Simulation summary

Task: estimate the HSE06 result for Cl incorporated on the O sublattice (Cl_O) in c-In2O3 (defect charge of +1).
Answer: minimum chlorine–indium separation r_min 2.40 Å, radial force constant of the shortest Cl–In pair 7.8 eV/Å², Cl–In distance to the 2nd nearest In atom 2.48 Å, Cl–In stretching force constant for the 2nd nearest In atom 5.3 eV/Å², 3rd shortest Cl–In interatomic distance 2.51 Å and Cl–In stretching force constant for the 3rd nearest In atom 4.6 eV/Å²